With HSE06 + one-dimensional multiphonon theory, we obtain for a B_C-V_Si pair in 4H-SiC [P63mc, #186] (on the hexagonal site of Si and the quasi-cubic site of C, net spin 1 μB at charge 0 and 2 μB at charge -1, in a metastable form at charge 0) (remark: the same atoms are lower as another defect; may be a broken-symmetry spin state; from an extrapolated curve; other routes probably dominate; such values missed their lab check badly, and real capture can be far faster) a direct multiphonon hole capture cross-section at 300 K, charge state -1 of 5.9e-17 cm², a direct multiphonon hole capture cross-section at 150 K, charge state -1 of 6.9e-17 cm², a direct multiphonon hole capture cross-section at 450 K, charge state -1 of 7.8e-17 cm², a hole capture coefficient Cp at 300 K by direct multiphonon capture, initial charge state -1 of 5.3e-10 cm³/s and an Ea(σp) near 300 K, q = -1 before capture of 0.01 eV.
With DD-r²SCAN + one-dimensional multiphonon theory with HSE06 coupling, we obtain for a Bi_Ge-S_Ge pair in Ge (net spin 0 μB at charge +1 and 1 μB at charge 0) (remark: it has rearranged away from the named sites; one charge is never the lowest (negative U); the carrier changes its orbital on the way; from an extrapolated curve; near or past the s-wave limit, so it only shows fast capture; such values missed their lab check badly, and real capture can be far faster) a σn(T = 300 K) for direct multiphonon capture of an electron at a defect of charge +1 of 2.5e-13 cm².
With DD-r²SCAN + one-dimensional multiphonon theory with HSE06 coupling, we obtain for C on O's site next to interstitial H in bixbyite In2O3 [Ia-3] (net spin 1 μB at charge 0 and 0 μB at charge -1) (remark: one charge is never the lowest (negative U); the carrier changes its orbital on the way; such values missed their lab check badly, and real capture can be far faster) a σn(T = 300 K) for direct multiphonon capture of an electron at a defect of charge 0 of 1.2e-16 cm².
Calculations on a P_N-H_i pair in GaN (net spin 1 μB at charge 0 and 0 μB at charge -1, in a metastable form at charge -1) with HISS + one-dimensional multiphonon theory with HSE06 coupling (remark: one charge is never the lowest (negative U); other routes probably dominate; depends on where the coupling is taken; such values missed their lab check badly, and real capture can be far faster) yield a direct multiphonon hole capture cross-section at 300 K, charge state -1 of 4.4e-22 cm².